Calculated properties

## ordered Hf0.5Ti1.5CrSi2 [Amm2]
HSE results
remark: doubtful: the cell and its end members may not have kept one structure
energy of mixing ΔE_mix (reference states: Hf2CrSi2 and Ti2CrSi2, both in space group P4/mbm): 13.90 meV atom⁻¹